Formula & Space group & Case & measured & Functional & Remark & Formation enthalpy [eV atom⁻¹] \\
\hline
SnSi4C & P3m1, no. 156 & - & - & DFT (r2SCAN) & - & 0.48 \\
VN & P63/mmc, no. 194 & - & VN (Fm-3m): formation enthalpy = -217.5 kJ/mol (298 K) & PET-OMAD-S (machine-learned potential) & - & -1.35 \\
NbTiZrN3 & P3m1, no. 156 & - & - & DFT-PBEsol & - & -1.66 \\
GeSb2Se4 & I-4m2, no. 119 & - & - & PET-MAD-S 1.6 (machine-learned potential) & - & -0.12 \\
Fe4Cr3LuO12 & C2/m, no. 12 & - & - & PBE+U & - & -2.02 \\
Au2PtMn3Sb3 & P3m1, no. 156 & - & - & DFT-PBEsol & - & -0.04 \\
Zn5Pt5Sr2 & Amm2, no. 38 & - & - & DFT-PBEsol & - & -0.61 \\
TaSbO5 & I4mm, no. 107 & - & - & DFT-PBE & doubtful: it includes the strain energy of another functional's geometry & -1.74 \\
ZrHfSe4 & Pmmn, no. 59 & - & - & DFT-PBE & - & -1.06 \\
Bi2AlGa & P3m1, no. 156 & - & - & PBE+D3 & - & 0.06 \\
TiCdO2S & P4/mmm, no. 123 & - & - & DFT-PBEsol & - & -1.73 \\
TiNbCN & P3m1 & - & - & DFT-PBEsol & - & -0.85 \\
WP & P63/mmc & - & - & DFT-PBE & - & -0.34 \\
PdBa2O3 & Immm, no. 71 & - & - & DFT (LDA) & - & -2.44 \\
InAlPSb & Pmm2 & - & - & SCAN & doubtful: it includes the strain energy of another functional's geometry & -0.29 \\
VSiC2 & P63mc, no. 186 & - & - & PET-OMat-S (machine-learned potential) & - & 0.07 \\
PtZrS4 & P2/m, no. 10 & - & - & PBE+D3(BJ) & - & -0.97 \\
NiTa3Si4 & Pm, no. 6 & - & - & DFT-PBEsol & - & -0.41 \\
NbZrC2 & R-3m, no. 166 & - & - & SevenNet-l3i5 (machine-learned potential) & - & -0.73 \\
LaYSc2O6 & P4/mmm & - & - & DFT-PBE & - & -3.19 \\
Ir3LaB2 & P6/mmm, no. 191 & - & - & DFT-PBEsol & - & -0.66 \\
ScGaN2 & P3m1, no. 156 & - & - & DFT-PBEsol & - & -1.12 \\
Al2NP & Amm2, no. 38 & - & - & PET-OMat-S+D3(BJ) (machine-learned potential) & doubtful: it relaxed to a cell whose proportions differ from the given one's by over 8% & -0.34 \\
OsLiGe2O6 & Fm-3m, no. 225 & - & - & DFT (r2SCAN) & - & -0.89 \\
InB5N4P2 & Amm2, no. 38 & - & - & rev-vdW-DF2 & - & 0.09 \\
Mg2FeVO6 & P4/mmm & - & - & DFT-PBE & doubtful: it includes the strain energy of another functional's geometry & -1.82 \\
Au2InSb3 & Imm2, no. 44 & - & - & AM05 & doubtful: it includes the strain energy of another functional's geometry & 0.01 \\
2H-GaSb & - & hexagonal wurtzite as starting point & GaSb (zincblende, F-43m): formation enthalpy = -43.9 kJ/mol, or -0.227 eV/atom (300 K) & RPBE & - & -0.19 \\
IrBiBa2O6 & Fm-3m, no. 225 & - & - & AM05 & doubtful: it includes the strain energy of another functional's geometry & -1.67 \\
VBe12 & I4/mmm, no. 139 & - & - & SevenNet-0 (machine-learned potential) & - & -0.11 \\
Mn3Ge & Pm-3m, no. 221 & - & - & DFT (LDA) & - & 0.02 \\
Hg5S4Se & Imm2 & - & - & DFT (LDA) & doubtful: it includes the strain energy of another functional's geometry & -0.25 \\